{"formula": "titanium tantalum boride (Ti₃Ta₂B₆)", "sg": "#65", "xc": "the Boltzmann equation for a metal (on r²SCAN's electron-phonon coupling, with PBEsol's spin-orbit correction)", "mean free path of electrons at 300 K in r2SCAN, with any correction for spin-orbit coupling [nm]": 12.6, "phonon-limited resistivity at 300 K in r2SCAN, with any correction for spin-orbit coupling [μΩ cm]": 12.99, "resistivity at 300 K of a square wire 8 nm wide in r2SCAN, with any correction for spin-orbit coupling [μΩ cm]": 16.6, "Drude lifetime of the electrons at 300 K in r2SCAN, with any correction for spin-orbit coupling [fs]": 20.7, "ratio of the highest to the lowest resistivity by direction in r2SCAN, with any correction for spin-orbit coupling": 2.88, "phonon-limited resistivity at 300 K along the best direction in r2SCAN, with any correction for spin-orbit coupling [μΩ cm]": 7.94}